Calculated properties

1. aqueous-phase [NiBr2(H2O)4], spin-1 octahedral complex: B3LYP-D4/C-PCM with no outer waters interatomic distance between bonded nickel and bromine atoms 2.552 Å, distance from Ni to the nearest coordinated water oxygen 2.114 Å, longest Ni–water bond distance 2.135 Å